First-principles data

We ran r2SCAN with spin–orbit coupling on Sr3Sc2Bi4 [C2/m] (remark: The undoped crystal's own electrons and holes change the coefficient by 10 μV/K or more up to 10¹⁸ per cm³ at 300 K, up to 10²⁰ at 600 K and up to 10²⁰ at 900 K, and the second set's often at heavier doping and lower temperature too. Those values hang on the gap, and on giving electrons and holes the same relaxation time. r2SCAN usually makes a gap too narrow. HSE06 gives these bands a gap of 0.49 eV) and found that its number density of carriers of each sign without doping at room temperature is 8.9e+17 cm^-3, its number density of carriers of each sign without doping at 600 K is 2.9e+19 cm^-3 and its number density of carriers of each sign without doping at 900 K is 1.2e+20 cm^-3.
When Th3P4 [I-43d] is calculated with HSE06 with spin–orbit coupling, the number density of carriers of each sign without doping at room temperature is 5.5e+14 cm^-3, the number density of carriers of each sign without doping at 600 K is 3.7e+17 cm^-3 and the number density of carriers of each sign without doping at 900 K is 4.5e+18 cm^-3.
When anti-K2NiF4-type Sr4Sb2O is calculated with r2SCAN with spin–orbit coupling, the number density of carriers of each sign without doping at 600 K is 3.5e+14 cm^-3 and the number density of carriers of each sign without doping at 900 K is 3.1e+16 cm^-3.
We ran r2SCAN with spin–orbit coupling on YB2C2 [P4/mbm] (remark: The undoped crystal's own electrons and holes change the coefficient by 10 μV/K or more up to 10²¹ per cm³ at 300 K, up to 10²¹ at 600 K and up to 10²¹ at 900 K, and the second set's often at heavier doping and lower temperature too. Those values, of which some even have their sign reversed, hang on the overlap, and on giving electrons and holes the same relaxation time. r2SCAN can close a real gap. HSE06 gives these bands no gap) and found that its number density of carriers of each sign without doping at room temperature is 3.4e+21 cm^-3, its number density of carriers of each sign without doping at 600 K is 3.4e+21 cm^-3 and its number density of carriers of each sign without doping at 900 K is 3.5e+21 cm^-3.
When LaSiP3 [P2_1/c] is calculated with HSE06 with spin–orbit coupling, the number density of carriers of each sign without doping at 900 K is 6.3e+16 cm^-3.
When YbHgSn [P6_3mc] is calculated with r2SCAN with spin–orbit coupling (remark: The undoped crystal's own electrons and holes change the coefficient by 10 μV/K or more up to 10²¹ per cm³ at 300 K, up to 10²¹ at 600 K and up to 10²¹ at 900 K, and the second set's often at heavier doping and lower temperature too. Those values, of which some even have their sign reversed, hang on the overlap, and on giving electrons and holes the same relaxation time. r2SCAN can close a real gap), the number density of carriers of each sign without doping at room temperature is 8.7e+20 cm^-3, the number density of carriers of each sign without doping at 600 K is 1.4e+21 cm^-3 and the number density of carriers of each sign without doping at 900 K is 2.1e+21 cm^-3.
We ran r2SCAN with spin–orbit coupling on BaCaAs2 [P-62m] (remark: The undoped crystal's own electrons and holes change the coefficient by 10 μV/K or more up to 10¹⁹ per cm³ at 300 K, up to 10²⁰ at 600 K and up to 10²⁰ at 900 K, and the second set's often at heavier doping and lower temperature too. Those values, of which some even have their sign reversed, hang on the gap, and on giving electrons and holes the same relaxation time. r2SCAN usually makes a gap too narrow. HSE06 gives these bands a gap of 0.46 eV) and found that its number density of carriers of each sign without doping at room temperature is 8.1e+17 cm^-3, its number density of carriers of each sign without doping at 600 K is 1.3e+19 cm^-3 and its number density of carriers of each sign without doping at 900 K is 4.8e+19 cm^-3.
When SmMgGa [P-62m] is calculated with hybrid DFT (HSE06), the number density of carriers of each sign without doping at room temperature is 1.7e+20 cm^-3, the number density of carriers of each sign without doping at 600 K is 2.1e+20 cm^-3 and the number density of carriers of each sign without doping at 900 K is 2.9e+20 cm^-3.
We ran r2SCAN with spin–orbit coupling on AgSn2TeS3 [R-3m] (remark: The undoped crystal's own electrons and holes change the coefficient by 10 μV/K or more up to 10¹⁹ per cm³ at 300 K, up to 10²⁰ at 600 K and up to 10²¹ at 900 K, and the second set's often at heavier doping and lower temperature too. Those values, of which some even have their sign reversed, hang on the gap, and on giving electrons and holes the same relaxation time. r2SCAN usually makes a gap too narrow. HSE06 gives these bands a gap of 0.49 eV) and found that its number density of carriers of each sign without doping at room temperature is 3.4e+18 cm^-3, its number density of carriers of each sign without doping at 600 K is 4.3e+19 cm^-3 and its number density of carriers of each sign without doping at 900 K is 1.2e+20 cm^-3.
We ran r2SCAN with spin–orbit coupling on Sr2Cu2ZnO2Se2 [I4/mmm] (remark: The undoped crystal's own electrons and holes change the coefficient by 10 μV/K or more up to 10¹⁸ per cm³ at 900 K, and the second set's often at heavier doping and lower temperature too. Those values hang on the gap, and on giving electrons and holes the same relaxation time. r2SCAN usually makes a gap too narrow. HSE06 gives these bands a gap of 1.86 eV) and found that its number density of carriers of each sign without doping at 600 K is 8.6e+14 cm^-3 and its number density of carriers of each sign without doping at 900 K is 6e+16 cm^-3.
When AISe (AgInSe2) [R-3m] is calculated with r2SCAN with spin–orbit coupling (remark: The undoped crystal's own electrons and holes change the coefficient by 10 μV/K or more up to 10²¹ per cm³ at 300 K, up to 10²¹ at 600 K and up to 10²¹ at 900 K, and the second set's often at heavier doping and lower temperature too. Those values hang on the overlap, and on giving electrons and holes the same relaxation time. r2SCAN can close a real gap. HSE06 gives these bands a gap of 0.15 eV), the number density of carriers of each sign without doping at room temperature is 1.5e+20 cm^-3, the number density of carriers of each sign without doping at 600 K is 2.5e+20 cm^-3 and the number density of carriers of each sign without doping at 900 K is 3.7e+20 cm^-3.
When BeCdGe2As4 [I-4] is calculated with r2SCAN with spin–orbit coupling (remark: The undoped crystal's own electrons and holes change the coefficient by 10 μV/K or more up to 10¹⁸ per cm³ at 600 K and up to 10¹⁹ at 900 K, and the second set's often at heavier doping and lower temperature too. Those values hang on the gap, and on giving electrons and holes the same relaxation time. r2SCAN usually makes a gap too narrow. HSE06 gives these bands a gap of 0.91 eV), the number density of carriers of each sign without doping at room temperature is 1.3e+14 cm^-3, the number density of carriers of each sign without doping at 600 K is 1e+17 cm^-3 and the number density of carriers of each sign without doping at 900 K is 1.4e+18 cm^-3.